fcc Cu, -0.8% biaxial strain parallel to (001) by PBEsol -> resistivity times mean free path, ρλ (in the basal plane) 6.493 10⁻¹⁶ Ω m², resistivity times mean free path, ρλ (along c) 6.439 10⁻¹⁶ Ω m², energy relative to the unstrained cell 0.620 meV/atom, mean in-plane stress, positive in tension -1.219 GPa
K2Pt (Fm-3m, #225) by HSE06@PBE -> calculated band gap 2.6 eV